DFT results

Crystal & Theory & Remark & Highest occupied level relative to the bulk valence band maximum [eV] & Lowest unoccupied level relative to the bulk CBM [eV] \\
\hline
Σ5 (210)[001] symmetric tilt grain boundary in diamond-cubic Si & r2SCAN & from thin grains and few k-points, so it can be tenths of an eV off & -0.06 & 0.06 \\